First-principles data

| Formula | Space group | System | Theory | Remark | Result | experiment |
|---|---|---|---|---|---|---|
| AuPTeI | Pmc2$_{1}$, no. 26 | - | DFT (LDA) | - | theoretical band gap 0.00 eV | - |
| Ge$_{3}$Sn$_{3}$P$_{6}$N$_{2}$ | P-6, no. 174 | - | PET-MAD-S 1.6 (machine-learned potential) | - | elastic constant C44 21.11 GPa; highest zone-centre vibration of the computed cell 687.3 cm⁻¹ | - |
| Pb$_{6}$SeTe$_{5}$ | P-3m1, no. 164 | (10-10) surface plane, thickness t = 11.7 Å | DFT (r2SCAN) | - | mean distance to the nearest neighbour 3.053 Å; distance between the film's outermost nuclei 10.73 Å; shortest distance between two atoms 2.890 Å | - |
| hafnium tantalum germanide HfTa$_{2}$Ge$_{6}$ | C222, no. 21 | (001) surface plane, thickness t = 13.7 Å | DFT (PBEsol) | - | surface energy 2.15 J/m² | - |
| CdZn5O6 | R3 | neutral O vacancy (site 3 of 4), 24-atom cell, from the pure elements | PBEsol+D3(BJ) | - | formation energy 4.29 eV | - |
| hexagonal Na$_{3}$Sb | - | (0001) surface plane, thickness t = 9.5 Å | hybrid DFT (HSE06) | - | theoretical smallest direct gap 1.158 eV | Na3Sb (hexagonal, P63/mmc): band gap = 1.1 eV (n-type photocathode) |
| GaAlB$_{2}$N$_{4}$ | P3m1, no. 156 | (11-20) surface plane, thickness t = 7.2 Å | DFT (r2SCAN) | - | electron affinity 2.81 eV | - |
| HfZr$_{2}$CN$_{2}$ | P-3m1, no. 164 | (10-10) surface plane, thickness t = 11.2 Å | DFT (r2SCAN) | - | work function 3.56 eV | - |
| lanthanum yttrium oxide LaYO$_{3}$ | P3m1, no. 156 | - | DFT (PBE) | - | lattice constant a 3.816 Å; lattice constant c 6.054 Å; density 6.000 g/cm³; mean distance to the nearest neighbour 2.334 Å; shortest distance between two atoms 2.231 Å | - |
| Li-Mg-Ga-Ag compound Li$_{2}$Mg$_{4}$GaAg | P4/mmm, no. 123 | - | revTPSS | - | theoretical band gap 0.00 eV | - |
| FeSe | P4/nmm | sheet, 4 layers | DFT (LDA) | doubtful | density of states within about 0.2 eV of the Fermi level 0.734 states/eV per atom | - |
| Co-Cu-Sn compound CoCuSn$_{2}$ | P-3m1, no. 164 | (11-20) surface plane, thickness t = 4.0 Å | DFT (PBEsol) | - | mean distance to the nearest neighbour 2.496 Å; distance between the film's outermost nuclei 2.840 Å; shortest distance between two atoms 2.489 Å | - |
| 1T-HfS$_{2}$ | - | two-dimensional (2D) nanosheet, 3 ML | PBE0@PBE | - | ionization potential 7.20 eV | - |
| CuPt-ordered Ga$_{2}$PAs | R3m, no. 160 | - | PBE+D3 | doubtful: it includes the strain energy of another functional's geometry | formation energy -0.41 eV per atom | - |
| BeTeO4 | I-4 | B substituting for Be, 1 in 5 | hybrid DFT (HSE06) | doubtful | net spin moment of the cell 0.246 μB; largest spin moment on one atom 0.010 μB | - |
| indium gallium oxide InGaO$_{3}$ | R-3, no. 148 | (0001) surface plane, thickness t = 4.7 Å | PBE0@PBE | - | ionization potential 6.96 eV | - |